Within r²SCAN, LiSr₂TaN₃F (#61) is found to have a formation energy per atom of -1.8 eV/atom.
AcNiPuO₆ (#149) was studied in HSE, where its calculated minimum direct band gap equals 2.69 eV.
Within r²SCAN, Hf4GeN2 (Cmcm) is found to have an average volume of hafnium atoms by Bader partitioning of 14.1 Å^3, an average volume of germanium atoms by Bader partitioning of 23.1 Å^3 and an average volume of nitrogen atoms by Bader partitioning of 12.4 Å^3.
YBiTe3 (R3m) was studied in r2SCAN+rVV10, where its average volume of yttrium atoms by Bader partitioning equals 16.6 Å^3, its average volume of bismuth atoms by Bader partitioning equals 27.5 Å^3 and its average volume of tellurium atoms by Bader partitioning equals 42.8 Å^3.